formula  symmetry  system  theory  remark  result
excess V atom in non-crystalline Si₃N₄  -  in the +4 charge state, mean over the most stable site of each cell  DFT-r2SCAN  this method missed its lab check; a learned potential made the glass; charge or spin leaves the guest in some cells; the guest binds to a flaw of the glass in some cells  nearest-neighbour distance from V 1.86 Å
Si  Fd3̄m  V dopant replacing Si at the Frank partial bounding an intrinsic stacking fault, Burgers vector 1/3⟨111⟩, line along ⟨110⟩, fault plane (111), core structure: 5/7 ring, with every atom fourfold, one defect per 15.4 Å of line  DFT-r2SCAN  -  distance between V and its closest neighboring atom at the core, charge 0 2.47 Å; Löwdin Q(V), core site, charge state 0 0.70 e; local magnetic moment of V at the dislocation core, charge state 0 (Hirshfeld partitioning) 2.35 Bohr magnetons; core-centre distance of the minimum-energy site, charge 0 1.5 Å; Voronoi excess volume, before segregation, of its most favourable core site at charge 0 5.8 %